amorphous InGaZnO$_4$ cooled from the melt at 270 K/ps, In atom (bonded to 6 O at 2.10 to 2.26 Å), sample 7, generated by quenching, no defect introduced by HSE06 on r2SCAN geometries (remark: such values missed their lab check, which had only other elements; a learned potential made the glass) => quadrupole coupling C_Q of ¹¹⁵In 206 MHz
interface between fcc Ir(111) and CsCl-type RuAl(110), listed bottom to top, 15:8 surface-cell match, strain ≤ 1.7%, close-packed rows parallel by RPBE (remark: the same calculation in r2SCAN missed its lab check; an idealized interface) => work of adhesion (between the lower Ir and the upper RuAl) 3.98 J/m²
HfO$_2$ (polar orthorhombic Pca2₁) doped with Ca on 3.12% of the cation sublattice and charge-balanced by vacancies on 1.56% of O sites, (111) film, 0% biaxial strain, Hf$_{31}$CaO$_{63}$ SQS cell, single domain, axis 1 = long axis, axis 3 ∥ P (fluorite reference) by DFT (PBEsol) (remark: not checked against measurements) => piezoelectric constant e33 -1.22 C/m², piezoelectric constant e31 -1.33 C/m², piezoelectric constant e32 -1.37 C/m², piezoelectric constant e15 -0.20 C/m², piezoelectric constant e24 0.62 C/m²
monoclinic HfO2 (space group P21/c), interstitial C, charge -1, spin 1/2, about C1 symmetry by HSE06 hybrid DFT (remark: this charge is never the stable one) => net spin on all the C atoms 0.60 electrons, net spin on all the Hf atoms 0.10 electrons, net spin on all the O atoms 0.30 electrons
the aqueous cleavage of the Ge-O bond of Ge(OH)3-OGe(OH)3 (a cluster model of GeO2) by acid hydrolysis with H3O⁺, 3 further explicit waters, etchant at 1 mol/L, associative path by r2SCAN-D4/SMD//B3LYP-D4 (remark: this method missed its lab check; in ωB97M-V/SMD it lies below a neighboring minimum, so is no barrier from that side; probably too high, as the hydronium must stay beside the bond) => Gibbs energy of the first transition state relative to the separated reactants (Ge-O forms, 25 °C) 29.6 kJ/mol, Gibbs energy of the second transition state relative to the separated reactants (H transfer, 25 °C) 35.2 kJ/mol
otherwise clean Si(001)-(2×1) with one As substituent in the nearest equivalent top site unbonded to the site, reaction Cl* + H* → HCl(g) (recombinative desorption) at neighbouring atoms of two dimers in one row (Si-Cl and Si-H), surface supercell of 2.36 nm² by r2SCAN+rVV10 (remark: not checked against measurements) => reaction energy (to the separated products) 2.86 eV
HCOOH* → HCO* + OH* on Mo(110) precovered with 8.9 Cl atoms/nm², A = 1.12 nm² by harmonic transition-state theory on RPBE//rev-vdW-DF2 (remark: the layer rearranges into a higher form than its reference, and a lower one may exist) => log10 of the forward rate constant in s⁻¹ (200 °C) -13.0, log10 of the forward rate constant in s⁻¹ (300 °C) -9.0, log10 of the forward rate constant in s⁻¹ (400 °C) -6.2, log10 of the backward rate constant in s⁻¹ (300 °C, per site at unit coverages) 0.5, log10 of the reaction probability per collision from the gas (300 °C, if the layer doesn't block it) -25.2
gas-phase reaction Ir(EtCp)(chd) → Ir(EtCp) + chd, chd: 1,3-cyclohexadiene by a collision-limit estimate on CCSD(T)//PBE0-D3(BJ) with Lindemann falloff (remark: not checked against measurements; the products need a change of spin) => log10 of an upper bound on the rate constant in s⁻¹ (300 °C, in 100 Pa of N2) -21.1
amorphous-phase AlOF, reaction AlI* + F* + SiI4(g) → AlI2* + SiFI3(g) at a top Al atom (originally bonded to 4 F and 2 O), for a reconstructed variant of the surface, lateral cell area 1.39 nm² by ωB97M-V//r2SCAN+rVV10 (remark: not checked against measurements; a state may be metastable; one site of one small amorphous model) => reaction energy of the ligand's uptake 0.12 eV
β-Si3N4(0001) with 6.0 OH and 6.0 NH per nm², carrying the product of O-H* + Ru(EtCp)2 → O-Ru(EtCp)* + EtCpH, H2 adsorbed, supercell area of 1.50 nm² by r2SCAN+rVV10 (remark: includes a rearrangement of the surface; the slab has a lower form) => change in the cell's dipole moment on adsorption (positive if its positive end points outward) 0.52 e Å, zero-point correction to the adsorption energy 0.14 eV, harmonic entropy of adsorption (250 °C, 1 bar) -117 J/(mol K)
amorphous In-Ga-Zn oxide (In:Ga:Zn = 3:2:1), In atom (with a share of the trapped electrons; neighbours O at 2.15, 2.22, 2.26, 2.27 and 2.30 Å; nearest metal In at 2.81 Å; 2.7 Å from the defect) at interstitial H (charge -1; as a hydroxyl; nearest metals Zn at 2.3 Å, Ga at 2.5 Å, In at 2.7 Å, In at 2.7 Å and In at 2.7 Å) by HSE06 on r2SCAN geometries (remark: such values missed their lab check, which had only other elements; a learned potential made the glass; it may ionize in a larger cell; metals trap two of the electrons, and in HSE06 such forms are almost never as stable as charge +1; includes a lasting rearrangement of the glass) => quadrupole coupling C_Q of ¹¹⁵In 178 MHz, field-gradient asymmetry η 0.49
diamond-cubic germanium, Zn interstitial, spin state with total moment 1 μB for defect charge +1 and 0 μB for defect charge 0 by r2SCAN meta-GGA (remark: such barriers missed their lab check, and real ones can be far lower) => Marcus capture barrier (electron capture at charge +1) 1.66 eV, classical capture barrier from the configuration-coordinate curves (hole capture at charge 0) 0.66 eV, Marcus capture barrier (hole capture at charge 0) 0.86 eV
gas-phase formation of GeCl$_3$CH$_2$CH$_3$ and Zn(C$_2$H$_5$)Cl from GeCl$_4$ and Zn(C$_2$H$_5$)$_2$ via ligand exchange by PBE0-D3(BJ)//ωB97X-D3(BJ) (remark: not checked against measurements) => reaction enthalpy at 298 K -125.4 kJ/mol
bare Ru(0001), ordered monolayer of the amine C6H7N (R-NH2 → RNH2*, R = phenyl) by optB88-vdW on rev-vdW-DF2 geometries (remark: not checked against measurements; a small difference, which magnifies errors) => reaction energy per added molecule (on going from 3.17 to 3.97 per nm², negative if favourable) -1.0 eV
amorphous InGaZnO_x (In/Ga/Zn molar ratio 3/1/2), O atom (bonded to 2 In and 2 Zn; to 3 In and 1 Zn without the defect; 2.64 Å from the defect) at an O vacancy holding one H (charge +1; as H on metal; the missing O was bonded to 3 In and 1 Zn; nearest metals Zn at 1.7 Å, In at 2.2 Å, In at 2.5 Å, In at 2.6 Å and In at 3.4 Å) by r2SCAN meta-GGA (remark: such values missed their lab check; a learned potential made the glass; includes a lasting rearrangement of the glass) => quadrupole coupling C_Q of ¹⁷O 3.13 MHz, field-gradient asymmetry η 0.41
4H polytype of SiC (P6₃mc) with phosphorus substituted for 2.78% of its silicon atoms (1.3×10²¹ dopants per cm³), periodic supercell, dopant charge state q = 0, k site next to 4 C, undoped r2SCAN cell parameters, site point group 3m, SOC not included by TASK on r2SCAN geometries (remark: the same calculation in HSE06 missed its lab check; another form is close in energy, and other methods may prefer it) => computed change in the band gap (undoped host with as many electrons in jellium) -0.035 eV, optical effective mass (undoped host with as many electrons in jellium) 0.427 m_e, unscreened plasma energy (undoped host with as many electrons in jellium) 2.08 eV